HSE12 gives PbS2 in Pa-3 a calculated band gap of 1.71 eV.
HSE12s+SOC gives an ordered Rb0.5Na0.5HgBr3(11-20) slab in R-3 (7.1 Å thin film) (remark: doubtful: the cells may differ in a second way, such as a distortion that only some of them made, so their differences needn't come from the stated change) a calculated band gap of 3.81 eV.
DD-RSH-CAM predicts that LuO2 in C2/m has a calculated band gap of 7.61 eV.
HSEsol gives a slab cut parallel to the (100) plane of SrPd2InSn (slab thickness of about 9 Å, surface indexed in the ordered cell) a calculated band gap of 0.00 eV.
PBEsol+DMFT gives a Co3PdNi2(110) slab in P4/mmm (3.5 Å thin film) a calculated band gap of 0.00 eV.
HSE06 predicts that a PuCu2Si2(100) slab in I4/mmm (5.9 Å thin film) (remark: not the ground state) has a calculated band gap of 0.00 eV.
PBEsol predicts that a Co3PtPd(11-20) slab in R3m (7.9 Å thin film) has a calculated band gap of 0.00 eV.
HSE06 predicts that a Mg2LaAu4Zn(10-10) slab in R-3m (5.2 Å thin film) has a calculated band gap of 0.00 eV.
PBEsol predicts that a TaRhCoZn(110) slab in F-43m (4.2 Å thin film) has a calculated band gap of 0.00 eV.
r²SCAN+D3(BJ) gives an isolated sheet of ordered W0.6Mo0.4S1.2Se0.8 in Cm (1-layer) a calculated band gap of 1.77 eV.
WC gives ZrFeNi4 in F-43m a calculated band gap of 0.00 eV.
BLYP gives an ordered Zr0.5Ti0.5As(11-20) slab in R3m (5.5 Å thin film) a calculated band gap of 0.00 eV.
HSE06 predicts that Cu3In2 in P-3m1 has a calculated band gap of 0.00 eV.
HSE06 predicts that HgZnSeTe in Pmn21 has a calculated band gap of 0.48 eV.
HSE06 gives a BaSn2Ge2(100) slab in I4/mmm (4.9 Å thin film) a calculated band gap of 0.00 eV.
HISS gives a La8Al2Ge(001) slab in C2/m (6.7 Å thin film) a calculated band gap of 0.00 eV.
WC gives an YAl3O6(100) slab in C2/c (9.6 Å thin film) a calculated band gap of 2.62 eV.
AM05 predicts that a SrLaPt2As2(11-20) slab in P-3m1 (6.4 Å thin film) has a calculated band gap of 0.00 eV.
HISS predicts that an Y6NiBr10(001) slab in P-1 (8.3 Å thin film) has a calculated band gap of 1.35 eV.
r²SCAN+rVV10 predicts that a β′-TiNi2Al(110) slab (4.1 Å thin film) has a calculated band gap of 0.00 eV. In experiments on bulk TiNi2Al (Heusler, Fm-3m), the band gap is 0 eV (a metal, no gap).
HISS predicts that a Ti2InN(10-10) slab in P6_3/mmc (10.6 Å thin film) has a calculated band gap of 0.00 eV. As measured, bulk Ti2InN (Cr2AlC type, P63/mmc) has a band gap of 0 eV (a metal, no gap).
HSE06 predicts that a Sr2PdO4(010) slab in Pbam (14.6 Å thin film) has a calculated band gap of 2.30 eV.
HSE06 gives the (010) surface of KZrSe2F in P21/m (7.7 Å film) a calculated band gap of 2.91 eV.
HISS gives a Pb4CdS5(001) slab in I4/m (11.7 Å thin film) a calculated band gap of 2.39 eV.
HSE06 predicts that the (100) surface of BiMnSe3 in P21/m (12.0 Å film) has a calculated band gap of 0.00 eV.
HSE06 gives a FeNi6(10-11) slab in R-3 (8.2 Å thin film) a calculated band gap of 0.00 eV.
HSE06 gives ordered Mg0.25Cd0.25Zn0.5Te in R3m a calculated band gap of 1.81 eV.
rSCAN predicts that a RhAsP(001) slab in P2_1 (13.7 Å thin film) has a calculated band gap of 0.00 eV.
HSEsol predicts that a La2Ni2Au(100) slab in Cmmm (7.8 Å thin film) has a calculated band gap of 0.00 eV.
HISS predicts that the (11-20) surface of Ru2NiCu5 in P3m1 (6.4 Å film) has a calculated band gap of 0.00 eV.
HISS predicts that a Hf6In2N(0001) slab in P-3m1 (10.2 Å thin film) has a calculated band gap of 0.00 eV.
HSE03 predicts that ZnSe in Pmmn has a calculated band gap of 2.12 eV. Experiment gives ZnSe (F-43m) a band gap of 2.58 eV (298 K).